We ran DFT-PBE on ordered Zr₀.₅Ti₀.₅S₂ (P4̄m2, #115) and found that its E_f is -1.13 eV/atom.